formula  symmetry  case  functional  remark  result
molybdenum  Im-3m, cubic  isolated [110] wire in vacuum, 0.42 nm in diameter,, 4 atoms per unit cell, T = 300 K, transport along the wire axis  PBEsol + non-self-consistent spin-orbit coupling on rescaled r²SCAN geometries  not checked against measurements  ballistic Landauer conductance 4.01 G₀; area-normalized ballistic conductance 2.24 ×10¹⁵ S/m²; ballistic conductance per unit area relative to bulk 1.83; conductivity relative to bulk at the same constant relaxation time 1.47
zirconium trialuminide  I4/mmm, tetragonal  isolated [110] wire in vacuum, 1.36 nm in diameter,, D0₂₃-type, 48 atoms per period along the axis, Al36Zr12, T = 300 K, I ∥ wire axis  PBEsol on rescaled r²SCAN geometries  not checked against measurements; functionals differ widely on its moments; its moments gain little, and may vanish with more k-points  ballistic conductance G with a rigid -0.2 eV shift of the Fermi level 4.77 G₀; ballistic conductance G with a rigid -0.1 eV shift of the Fermi level 5.09 G₀; ballistic conductance G with a rigid +0.1 eV shift of the Fermi level 7.17 G₀; ballistic conductance G with a rigid +0.2 eV shift of the Fermi level 4.76 G₀